| crystal | case | theory | remark | monolayer thickness d between the uppermost atoms of the uncoated substrate and of the molecules, neglecting H [angstrom] |
|---|---|---|---|---|
| uncoated NiAl(110) substrate | ordered monolayer of the sulfonic acid C18H38O3S (R-SO3H → RSO3* + ½ H2, R = octadecyl), 4.33 molecules per nm², 1 per cell | rev-vdW-DF2 | this kind of calculation missed its lab check | 21.5 |
| unmodified rhodium (111) | ordered monolayer of the thiol C2H6S (R-SH → RS* + ½ H2, R = ethyl), 5.36 molecules per nm², 1 per cell | rev-vdW-DF2 | this kind of calculation missed its lab check | 4.6 |
| bare tetragonal SrTiO3(001), TiO2-ended | ordered monolayer of the amine C4H11N (R-NH2 → RNH2*, R = butyl), 4.95 molecules per nm², 3 per cell | rev-vdW-DF2 | this kind of calculation missed its lab check | 6.7 |
| unmodified iridium (111) | ordered monolayer of the alkyne C10H18 (R-C≡CH → RCC* + ½ H2, R = octyl), 3.93 molecules per nm², 1 per cell | rev-vdW-DF2 | this kind of calculation missed its lab check | 9.0 |
| uncoated θ-TaN(0001) whose outermost layer is Ta | ordered monolayer of the phosphonic acid C8H19O3P (R-PO(OH)2 → RPO3H* + ½ H2, R = octyl), 3.84 molecules per nm², 2 per cell | rev-vdW-DF2 | this kind of calculation missed its lab check; a head's P has sunk onto the metal, so it's no plain phosphonate; a packing that reacted further is lower, so the layer may not last; a proton has passed between the heads, so the equation gives their average form | 9.9 |
| uncoated MgO(100) substrate | ordered monolayer of the sulfonic acid C4H10O3S (R-SO3H → RSO3* + H*, R = butyl, H* on a surface anion), 3.79 molecules per nm², 1 per cell | rev-vdW-DF2 | this kind of calculation missed its lab check | 6.6 |
| adsorbate-free β-phase Ga2O3(010) | ordered monolayer of the thiol C12H26S (R-SH → RS* + H*, R = dodecyl, H* on a surface anion), 2.91 molecules per nm², 2 per cell | rev-vdW-DF2 | this kind of calculation missed its lab check | 9.9 |
| hydroxylated rutile SnO2(110), with 4.7 terminal OH and 4.7 bridging OH per nm² | ordered monolayer of the silanetriol C10H7F17O3Si (O-H* + R-Si(OH)3 → O-Si(OH)2R* + H2O, R = 1H,1H,2H,2H-perfluorodecyl), 3.11 molecules per nm², 2 per cell | rev-vdW-DF2 | this kind of calculation missed its lab check; sensitive to the slab's thickness; the silanes aren't cross-linked | 12.7 |
| bare Ag(111) | ordered monolayer of the alcohol C4H10O (R-OH → RO* + ½ H2, R = butyl), 5.56 molecules per nm², 2 per cell | rev-vdW-DF2 | this kind of calculation missed its lab check | 5.9 |
| bare monoclinic ZrO2(-111) | ordered monolayer of the carboxylic acid C12H24O2 (R-COOH → RCOO* + H*, R = undecyl, H* on a surface anion), 2.25 molecules per nm², 1 per cell | rev-vdW-DF2 | this kind of calculation missed its lab check | 7.6 |
| unmodified gold (111) | ordered monolayer of the thiol C6H5F9S (R-SH → RS* + ½ H2, R = 1H,1H,2H,2H-perfluorohexyl), 2.75 molecules per nm², 1 per cell | rev-vdW-DF2 | this kind of calculation missed its lab check; without the metal adatoms that real thiolates bind; without the herringbone reconstruction | 7.8 |
| bare Nb(110) | ordered monolayer of the carboxylic acid C19H38O2 (R-COOH → RCOO* + ½ H2, R = octadecyl), 4.34 molecules per nm², 1 per cell | rev-vdW-DF2 | this kind of calculation missed its lab check; a carboxylate has bent over, and binds through its carbon too | 20.1 |